First-principles data

| formula | symmetry | theory | remark | result |
|---|---|---|---|---|
| Ge3P4 | P-43m | hybrid DFT (HSE06) | - | computed direct band gap 0.81 eV |
| Sr2Ta2O7 | Cmcm | r²SCANh | without LO-TO splitting | highest Γ-point phonon frequency 892 cm^-1 |
| Na2AlRhO4 | C2/m | DFT (r2SCAN) | - | mean atomic volume 10 Å^3/atom |
| BaLa2MnS5 | I4/mcm | Meep, on r²SCAN with the gap of HSE06 | - | extinction ratio of the wire grid at 248 nm 35.1 dB; TM transmittance of the wire-grid polarizer at 248 nm 43 % |